Calculated properties

[DFT-PBEsol] HgBr2, sheet (remark: doubtful): harmonic average of the effective mass of holes over crystal directions = 1.075 m_0
[DFT-PBE] ZnS [R3m], +4.5% [11-20]/[0001] shear strain: harmonic average of the effective mass of holes over crystal directions = 0.420 m_0, elastic strain energy = 3.599 meV/atom, shear component of the stress tensor = 1.267 GPa; vs experiment: unstrained ZnS (phase not stated): hole mass = 0.59 m_e
[r2SCAN+rVV10] LaAlO3 [Imma]: harmonic average of the effective mass of holes over crystal directions = 1.561 m_0
[GLLB-SC] chalcopyrite CdSiAs2: harmonic average of the effective mass of holes over crystal directions = 0.160 m_0